compound  space group  system  theory  result
tetragonal Ba2OTe  P4/nmm  (001) in-plane biaxial strain of -3%  optB86b-vdW  orientationally averaged effective hole mass (harmonic average) 0.459 m_e; median optical transition energy E_med 5.388 eV; elastic strain energy 20.51 meV per atom; average of the two in-plane principal stresses (tension taken as positive) -3.573 GPa
monoclinic AsGaInP  Cm  uniaxially strained by +1% along [001]  DFT-r2SCAN  a 13.58 Å; length of lattice vector b 4.076 Å; lattice constant c 7.150 Å; mass per unit volume 4.949 g/cc; average nearest-neighbour interatomic distance 2.448 Å; distance from indium to the closest atom in its first coordination shell 2.514 Å